DFT-HSE06 predicts that a (100)-oriented slab of niobium selenide Nb2Se (around 14 angstroms thick, outermost niobium swapped out for antimony) (remark: doubtful: this k-mesh is coarse for a metal) has an E_vac − EF of 4.16 eV.

DFT-PBEsol gives the (110) surface of HfZr2Ti2N5 [I4mm] (6.6 Å film) an E_vac − EF of 2.46 eV.